{"compound": "InTe3", "space_group": "Cmcm", "method": "r2SCAN+rVV10", "spin polarisation of the current, negative for the minority spin [%]": 0.00, "root-mean-square Fermi velocity [10⁵ m/s]": 11.08, "lowest plasma frequency of any direction [eV]": 1.82, "resistivity times mean free path [10⁻¹⁶ Ω m²]": 18.6, "resistivity times mean free path, along the best axis [10⁻¹⁶ Ω m²]": 13.1, "resistivity times mean free path, along the worst axis [10⁻¹⁶ Ω m²]": 85.0}
{"compound": "TaBeB", "space_group": "P-6m2, #187", "method": "r²SCAN", "spin polarisation of the current, negative for the minority spin [%]": 0.00, "lowest plasma frequency of any direction [eV]": 1.70, "highest plasma frequency of any direction [eV]": 1.73, "resistivity times mean free path [10⁻¹⁶ Ω m²]": 82.7, "resistivity times mean free path, along the best axis [10⁻¹⁶ Ω m²]": 76.0, "resistivity times mean free path, along the worst axis [10⁻¹⁶ Ω m²]": 86.5}
{"compound": "AgAuZn2", "space_group": "P4/mmm, #123", "method": "r²SCAN", "spin polarisation of the current, negative for the minority spin [%]": 0.00, "lowest plasma frequency of any direction [eV]": 8.86, "highest plasma frequency of any direction [eV]": 9.28, "resistivity times mean free path [10⁻¹⁶ Ω m²]": 8.8, "resistivity times mean free path, along the best axis [10⁻¹⁶ Ω m²]": 8.5, "resistivity times mean free path, along the worst axis [10⁻¹⁶ Ω m²]": 9.5}
{"compound": "Zr2Se3", "space_group": "C2/m, #12", "method": "r2SCAN+rVV10", "spin polarisation of the current, negative for the minority spin [%]": 0.00, "root-mean-square Fermi velocity [10⁵ m/s]": 5.05, "lowest plasma frequency of any direction [eV]": 2.92, "resistivity times mean free path [10⁻¹⁶ Ω m²]": 19.0, "resistivity times mean free path, along the best axis [10⁻¹⁶ Ω m²]": 16.6, "resistivity times mean free path, along the worst axis [10⁻¹⁶ Ω m²]": 26.3}
{"compound": "GeAs3", "space_group": "R-3m", "method": "r²SCAN", "spin polarisation of the current, negative for the minority spin [%]": 0.00, "lowest plasma frequency of any direction [eV]": 4.24, "highest plasma frequency of any direction [eV]": 4.81, "resistivity times mean free path [10⁻¹⁶ Ω m²]": 22.2, "resistivity times mean free path, along the best axis [10⁻¹⁶ Ω m²]": 18.4, "resistivity times mean free path, along the worst axis [10⁻¹⁶ Ω m²]": 24.7}
{"compound": "Sb3O5F4", "space_group": "C2/c", "method": "r2SCAN+rVV10", "spin polarisation of the current, negative for the minority spin [%]": 0.00, "root-mean-square Fermi velocity [10⁵ m/s]": 4.77, "lowest plasma frequency of any direction [eV]": 1.65, "resistivity times mean free path [10⁻¹⁶ Ω m²]": 46.7, "resistivity times mean free path, along the best axis [10⁻¹⁶ Ω m²]": 36.9, "resistivity times mean free path, along the worst axis [10⁻¹⁶ Ω m²]": 89.9}
{"compound": "PrOs2", "space_group": "P63/mmc, #194", "method": "r²SCAN", "spin polarisation of the current, negative for the minority spin [%]": 0.00, "lowest plasma frequency of any direction [eV]": 3.76, "highest plasma frequency of any direction [eV]": 3.84, "resistivity times mean free path [10⁻¹⁶ Ω m²]": 11.8, "resistivity times mean free path, along the best axis [10⁻¹⁶ Ω m²]": 11.4, "resistivity times mean free path, along the worst axis [10⁻¹⁶ Ω m²]": 12.0}
{"compound": "RbNi2P2", "space_group": "C2/m, #12", "method": "r²SCAN", "spin polarisation of the current, negative for the minority spin [%]": 0.00, "lowest plasma frequency of any direction [eV]": 0.64, "highest plasma frequency of any direction [eV]": 4.39, "resistivity times mean free path [10⁻¹⁶ Ω m²]": 25.7, "resistivity times mean free path, along the best axis [10⁻¹⁶ Ω m²]": 14.1, "resistivity times mean free path, along the worst axis [10⁻¹⁶ Ω m²]": 610.8}
{"compound": "TcMnB2", "space_group": "I41md, #109", "method": "r²SCAN", "spin polarisation of the current, negative for the minority spin [%]": 0.00, "lowest plasma frequency of any direction [eV]": 2.32, "highest plasma frequency of any direction [eV]": 3.96, "resistivity times mean free path [10⁻¹⁶ Ω m²]": 15.3, "resistivity times mean free path, along the best axis [10⁻¹⁶ Ω m²]": 12.0, "resistivity times mean free path, along the worst axis [10⁻¹⁶ Ω m²]": 34.3}
{"compound": "CuS2", "space_group": "P-421m, #113", "method": "r²SCAN", "spin polarisation of the current, negative for the minority spin [%]": 0.00, "lowest plasma frequency of any direction [eV]": 2.95, "highest plasma frequency of any direction [eV]": 3.01, "resistivity times mean free path [10⁻¹⁶ Ω m²]": 18.3, "resistivity times mean free path, along the best axis [10⁻¹⁶ Ω m²]": 18.0, "resistivity times mean free path, along the worst axis [10⁻¹⁶ Ω m²]": 18.9}
{"compound": "Zr2Cl3", "space_group": "P-3m1, #164", "method": "r2SCAN+rVV10", "spin polarisation of the current, negative for the minority spin [%]": 0.00, "root-mean-square Fermi velocity [10⁵ m/s]": 2.05, "lowest plasma frequency of any direction [eV]": 0.00, "resistivity times mean free path [10⁻¹⁶ Ω m²]": 186.5, "resistivity times mean free path, along the best axis [10⁻¹⁶ Ω m²]": 124.4, "plasma frequency along a [eV]": 0.97}
{"compound": "Rb2KBi3O9", "space_group": "P4/mmm, #123", "method": "r²SCAN", "spin polarisation of the current, negative for the minority spin [%]": 0.00, "lowest plasma frequency of any direction [eV]": 2.45, "highest plasma frequency of any direction [eV]": 2.48, "resistivity times mean free path [10⁻¹⁶ Ω m²]": 33.9, "resistivity times mean free path, along the best axis [10⁻¹⁶ Ω m²]": 33.3, "resistivity times mean free path, along the worst axis [10⁻¹⁶ Ω m²]": 35.2}
{"compound": "YTe2S", "space_group": "Cmcm, #63", "method": "r2SCAN+rVV10", "spin polarisation of the current, negative for the minority spin [%]": 0.00, "root-mean-square Fermi velocity [10⁵ m/s]": 17.52, "lowest plasma frequency of any direction [eV]": 0.31, "resistivity times mean free path [10⁻¹⁶ Ω m²]": 18.8, "resistivity times mean free path, along the best axis [10⁻¹⁶ Ω m²]": 12.1, "plasma frequency along a [eV]": 8.10}
{"compound": "Hf11Zr4C8", "space_group": "P3m1", "method": "r²SCAN", "spin polarisation of the current, negative for the minority spin [%]": 10, "lowest plasma frequency of any direction [eV]": 0.40, "highest plasma frequency of any direction [eV]": 3.03, "resistivity times mean free path [10⁻¹⁶ Ω m²]": 27.3, "resistivity times mean free path, along the best axis [10⁻¹⁶ Ω m²]": 18.4, "resistivity times mean free path, along the worst axis [10⁻¹⁶ Ω m²]": 747.5}
{"compound": "Y4RuGe8", "space_group": "P-1, #2", "method": "r²SCAN", "spin polarisation of the current, negative for the minority spin [%]": 0.00, "lowest plasma frequency of any direction [eV]": 1.74, "highest plasma frequency of any direction [eV]": 2.49, "resistivity times mean free path [10⁻¹⁶ Ω m²]": 36.0, "resistivity times mean free path, along the best axis [10⁻¹⁶ Ω m²]": 27.2, "resistivity times mean free path, along the worst axis [10⁻¹⁶ Ω m²]": 47.0}
{"compound": "Ba4Bi2CdZnO12", "space_group": "R-3m", "method": "r2SCAN+rVV10", "spin polarisation of the current, negative for the minority spin [%]": 0.00, "root-mean-square Fermi velocity [10⁵ m/s]": 2.59, "lowest plasma frequency of any direction [eV]": 2.06, "resistivity times mean free path [10⁻¹⁶ Ω m²]": 30.4, "resistivity times mean free path, along the best axis [10⁻¹⁶ Ω m²]": 28.7, "resistivity times mean free path, along the worst axis [10⁻¹⁶ Ω m²]": 34.5}
{"compound": "YAu", "space_group": "Cmcm", "method": "r²SCAN", "spin polarisation of the current, negative for the minority spin [%]": 0.00, "lowest plasma frequency of any direction [eV]": 3.45, "highest plasma frequency of any direction [eV]": 4.11, "resistivity times mean free path [10⁻¹⁶ Ω m²]": 15.9, "resistivity times mean free path, along the best axis [10⁻¹⁶ Ω m²]": 13.9, "resistivity times mean free path, along the worst axis [10⁻¹⁶ Ω m²]": 18.1}
{"compound": "BiTe2", "space_group": "P-3m1, #164", "method": "r²SCAN", "spin polarisation of the current, negative for the minority spin [%]": 0.00, "lowest plasma frequency of any direction [eV]": 6.97, "highest plasma frequency of any direction [eV]": 8.18, "resistivity times mean free path [10⁻¹⁶ Ω m²]": 9.9, "resistivity times mean free path, along the best axis [10⁻¹⁶ Ω m²]": 8.4, "resistivity times mean free path, along the worst axis [10⁻¹⁶ Ω m²]": 10.8}
{"compound": "TiCl2", "space_group": "P-3m1", "method": "r²SCAN", "spin polarisation of the current, negative for the minority spin [%]": 0.00, "lowest plasma frequency of any direction [eV]": 0.87, "highest plasma frequency of any direction [eV]": 4.32, "resistivity times mean free path [10⁻¹⁶ Ω m²]": 15.9, "resistivity times mean free path, along the best axis [10⁻¹⁶ Ω m²]": 10.9, "resistivity times mean free path, along the worst axis [10⁻¹⁶ Ω m²]": 215.8}
{"compound": "TaP", "space_group": "P-6m2, #187", "method": "r²SCAN", "spin polarisation of the current, negative for the minority spin [%]": 0.00, "lowest plasma frequency of any direction [eV]": 1.94, "highest plasma frequency of any direction [eV]": 2.56, "resistivity times mean free path [10⁻¹⁶ Ω m²]": 50.9, "resistivity times mean free path, along the best axis [10⁻¹⁶ Ω m²]": 37.7, "resistivity times mean free path, along the worst axis [10⁻¹⁶ Ω m²]": 61.6}
{"compound": "In6Sn5", "space_group": "I4/mmm", "method": "r²SCAN", "spin polarisation of the current, negative for the minority spin [%]": 0.00, "lowest plasma frequency of any direction [eV]": 7.05, "highest plasma frequency of any direction [eV]": 9.31, "resistivity times mean free path [10⁻¹⁶ Ω m²]": 9.0, "resistivity times mean free path, along the best axis [10⁻¹⁶ Ω m²]": 7.8, "resistivity times mean free path, along the worst axis [10⁻¹⁶ Ω m²]": 13.2}
{"compound": "Sn5As6", "space_group": "R-3m, #166", "method": "r²SCAN", "spin polarisation of the current, negative for the minority spin [%]": 0.00, "lowest plasma frequency of any direction [eV]": 4.00, "highest plasma frequency of any direction [eV]": 5.25, "resistivity times mean free path [10⁻¹⁶ Ω m²]": 17.3, "resistivity times mean free path, along the best axis [10⁻¹⁶ Ω m²]": 15.1, "resistivity times mean free path, along the worst axis [10⁻¹⁶ Ω m²]": 24.3}
{"compound": "ScZr2Pd", "space_group": "Cmcm, #63", "method": "r²SCAN", "spin polarisation of the current, negative for the minority spin [%]": 0.00, "lowest plasma frequency of any direction [eV]": 2.64, "highest plasma frequency of any direction [eV]": 3.15, "resistivity times mean free path [10⁻¹⁶ Ω m²]": 17.6, "resistivity times mean free path, along the best axis [10⁻¹⁶ Ω m²]": 13.7, "resistivity times mean free path, along the worst axis [10⁻¹⁶ Ω m²]": 22.4}
{"compound": "MgTa3N4", "space_group": "P63/mmc", "method": "r²SCAN", "spin polarisation of the current, negative for the minority spin [%]": 0.00, "lowest plasma frequency of any direction [eV]": 2.05, "highest plasma frequency of any direction [eV]": 3.56, "resistivity times mean free path [10⁻¹⁶ Ω m²]": 17.1, "resistivity times mean free path, along the best axis [10⁻¹⁶ Ω m²]": 13.6, "resistivity times mean free path, along the worst axis [10⁻¹⁶ Ω m²]": 34.9}